Simulation summary

hydroxylated (101) surface of α-cristobalite SiO$_2$, 4.9 OH nm⁻², all single silanols, reaction O-Si(nPr)(OMe)2* + H → O-Si(OMe)2* + C3H8 (ligand's removal by a hydrogen atom; following O-H* + Si(nPr)(OMe)3 → O-Si(nPr)(OMe)2* + MeOH; the grafted Si is bonded to one O of the surface), 1.63 nm² surface cell by transition-state theory on RPBE//r²SCAN+rVV10 (remark: not checked against measurements) => log₁₀ of the rate of crossing the barrier from the gas, per free site, in s⁻¹, at p = 1 Torr and T = 100 °C -10.5, log₁₀ of the rate of crossing the barrier from the gas, per free site, in s⁻¹, at p = 1 Torr and T = 200 °C -7.1, log₁₀ of the rate of crossing the barrier from the gas, per free site, in s⁻¹, at p = 1 Torr and T = 300 °C -4.9, log₁₀ of the rate of crossing the barrier from the gas, per free site, in s⁻¹, at p = 1 Torr and T = 400 °C -3.4
the Σ13 (31-40)[0001] symmetric tilt grain boundary in AlB2-type TiB2 by GGA-PBEsol (remark: not checked against measurements) => work of separation 6.30 J/m2